{"formula": "Ta2Se5", "sg": "Pmmn", "case": "-1% biaxial strain in the (001) plane", "xc": "PET-MAD-S 1.6+D3(BJ) (machine-learned potential)", "total energy per atom referenced to zero strain [meV per atom]": 1.534, "average in-plane stress (σxx + σyy)/2 (tensile > 0) [GPa]": -0.748}
{"formula": "Ga2TeSe4", "sg": "#87", "xc": "HSE06 hybrid DFT", "electron effective mass m* [m0]": 0.25}